HfMo2N (No. 65) (in the HfTi2N lattice) was studied in HSE03, where its calculated band gap equals 0.00 eV.